{"formula": "trigonal titanium tin platinum sulfide (TiSnPt2S8)", "sg": "P3m1", "case": "neutral native Sn interstitial, 36-atom cell, from the pure elements", "xc": "MACE-MPA-0 (machine-learned potential)", "remark": "doubtful: it includes the strain energy of another functional's geometry", "ΔE_f [eV]": 0.58}
{"formula": "Hf4Sb2AsP", "sg": "P-3m1", "case": "(11-20) surface, 9.5 Å film", "xc": "r2SCAN", "DOS within ~0.2 eV of E_F [states/eV per atom]": 0.362}
{"formula": "body-centered tetragonal Sn", "sg": "I4/mmm", "xc": "MVS", "DOS within ~0.2 eV of E_F [states/eV per atom]": 0.507, "mean carrier speed at the Fermi energy [10⁵ m/s]": 16.57}
{"formula": "rhombohedral aluminum niobium carbide (AlNbC2)", "sg": "R-3m", "case": "(10-10) facet, 9.0 Å film", "xc": "HSE06", "calculated band gap [eV]": 0.00}
{"formula": "tetragonal tungsten manganese boride (W2MnB2)", "sg": "P4/mbm", "case": "Fe on the Mn site, 1 in 6", "xc": "PBEsol", "remark": "not the ground state", "DOS within ~0.4 eV of E_F [states/eV per atom]": 0.526, "spin polarisation near the Fermi level [%]": 11.27, "total magnetization of the cell [μ_B]": 11.34, "maximum spin magnetic moment on a single atom [μ_B]": 1.749}
{"formula": "monoclinic ordered Sc0.875Al0.125N", "sg": "P2/m", "case": "As on the N site (site 3 of 4), 1 in 16", "xc": "PBEsol", "remark": "doubtful: this method may have relaxed the cell to another structure than the given one", "substitution energy E_sub [eV]": 4.98}
{"formula": "hexagonal lutetium cobalt boride (LuCo3B2)", "sg": "P6/mmm", "case": "Zr on the Lu site, 1 in 6", "xc": "PET-OMat-S (machine-learned potential)", "substitution energy E_sub [eV]": -0.24}
{"formula": "trigonal Ti-Al compound TiAl", "sg": "P3m1", "xc": "LDA", "DOS within ~0.4 eV of E_F [states/eV per atom]": 0.897}
{"formula": "Ba3SrNb2O9", "sg": "P-3m1", "xc": "r2SCAN", "E_f [eV per atom]": -3.23}
{"formula": "LiBa3SrBi3O12", "sg": "R-3m", "xc": "MACE-MPA-0+D3(BJ) (machine-learned potential)", "highest zone-center phonon frequency of the computed cell [cm⁻¹]": 688.0}
{"formula": "tetragonal La-Ga-Al compound LaGaAl3(100) surface", "sg": "I4mm", "case": "8.5 Å film", "xc": "LDA", "DOS within ~0.2 eV of E_F [states/eV per atom]": 0.470}
{"formula": "ordered BiSbSe1.5Te1.5", "case": "neutral Sb on the Te site (6-fold site) in a sheet, 20-atom cell, from the pure elements", "xc": "PBEsol", "remark": "doubtful", "ΔE_f [eV]": 1.19}